{"formula": "ZrIr₃ (111) [Pm3̄m] grown on CdAs₂ (100) [I4₁22]", "xc": "r2SCAN+rVV10", "remark": "this method failed a lab check: work of separation", "interface separation energy [J m-2]": 2.58}
{"formula": "La₀.₅Bi₀.₅Ga₀.₂₅Lu₀.₇₅O₃/PbZrO₃ interface (substrate: La₀.₅Bi₀.₅Ga₀.₂₅Lu₀.₇₅O₃(001))", "xc": "a dielectric-dependent hybrid + spin-orbit coupling", "remark": "this method failed a lab check: barrier for electrons", "electron barrier from La₀.₅Bi₀.₅Ga₀.₂₅Lu₀.₇₅O₃ into PbZrO₃ [eV]": -0.360}
{"formula": "CuGa2 on Ga2AsSb(110)", "xc": "r2SCAN with HSE06 band edges", "remark": "this method failed its lab check", "Ec − EF at the interface [eV]": 0.27, "EF − Ev at the interface [eV]": 0.14}
{"formula": "Ni₃Ga–amorphous Al₂O₃ interface", "xc": "r2SCAN meta-GGA", "remark": "a learned potential made the glass", "workfunction of the detached gate metal [eV]": 4.421, "unrelaxed interfacial separation energy per unit area [J m-2]": 1.043}
{"formula": "N-terminated diamond (110) with a V overlayer", "xc": "r2SCAN meta-GGA", "interfacial energy [J m-2]": 2.22}
{"formula": "Pt₃Sn (111)/β-gallia-structured Ga₂O₃ (100) interface", "xc": "r2SCAN+rVV10", "interface spacing [Å]": 2.46}
{"formula": "Fm-3m Pd(100) on Pnma SrZrO3(101)", "xc": "r2SCAN+rVV10", "remark": "this method failed a lab check: work of separation", "interface separation energy [J m-2]": 1.55}
{"formula": "Si (100) with a Pt₂Si overlayer, with segregated Hf", "xc": "r2SCAN with HSE06 band edges", "remark": "this method failed its lab check", "Ec − EF at the interface [eV]": 0.41, "EF − Ev at the interface [eV]": 0.71}